DFT results

Compound & System & Method & Remark & Rh 3d5/2 core-level binding energy (CLBE, Fermi-level reference, aligned to one measured peak) [eV] & Rh 3d5/2 core-level shift with respect to the substrate line [eV] \\
\hline
bare Rh(111) & surface Rh atom (bonded to 9 Rh, and to N and Al of the adsorbate; 0.2 Å above the adsorbate-free surface's top heavy atom; one of 3 alike) beside intact adsorbed Al(NMe2)3, coverage 1.01 per nm² & RPBE ΔSCF on r2SCAN+rVV10 geometries & its lab check passed, but had no case like this & 307.11 & -0.11 \\